Computed values

According to AMSET without the carriers' screening of phonons (r²SCAN's bands fitted to HSE06's, with spin-orbit coupling), monoclinic ordered AgInTe$_{1.5}$S$_{0.5}$ [C2] has a polar optical phonon (POP) fraction of intrinsic hole scattering at 600 K of 92 %, an AMSET p-type PF_best/PF_worst at 600 K and the optimal doping for the best axis of 1.4, a doping-optimised p-type AMSET power factor along the most favourable axis at 600 K of 14.5 μW/(cm K²), an electrical conductivity σ computed with AMSET for 10¹⁹ cm⁻³ hole doping at 600 K of 32 S/cm and an AMSET carrier mobility at a p-type doping level of 10¹⁹ cm⁻³ and T = 600 K of 20 cm²/Vs.